Computed values

* BaMgIn2Ge (space group Imm2): HSE06 hybrid DFT min. optical phonon freq. at Γ (imag. as negative) 10.06 cm-1
* Hf2 S6 Ti1 (space group P-3m1, no. 164): r²SCAN+D3(BJ) min. optical phonon freq. at Γ (imag. as negative) 20.54 cm-1
* Ag2 Rh1 Ti1 (space group I4/mmm, no. 139), at 3 GPa: DFT (PBEsol) min. optical phonon freq. at Γ (imag. as negative) 92.72 cm-1
* Cd2 Ga1 Li1 S4 (space group I-42m, no. 121): HSE03 min. optical phonon freq. at Γ (imag. as negative) 68.81 cm-1